Computed values

Compound  Symmetry  System  Functional  Remark  Isotropic HFCC of magnesium-25 [MHz]  Dipolar hyperfine constant b(²⁵Mg) with A∥ = a + 2b [MHz]
MgO  Fm-3m  vacancy of Mg next to a vacancy of Mg, charge -2, spin 1, about D2h symmetry, nucleus: Mg with 6 O at 2.04 to 2.16 Å, 2.11 Å from the atom with the most spin, mean of 4 alike  PBEsol on HSE06 geometries  the isotropic part lacks core polarization  1.30  -0.09